Calculated properties

Q: What does HSE06 give for a Pt-on-Al substitution (Pt_Al) in AlSb (aluminium antimonide)?
A: The minimum Pt–Sb interatomic distance in charge state +1 is 2.58 angstrom, the displacement of Pt from the lattice site in charge state +1 is 0.20 angstrom, the minimum Pt–Sb interatomic distance in charge state 0 is 2.60 angstrom, the displacement of Pt from the lattice site in charge state 0 is 0.17 angstrom, the minimum Pt–Sb interatomic distance in charge state -1 is 2.59 angstrom and the displacement of Pt from the lattice site in charge state -1 is 0.07 angstrom.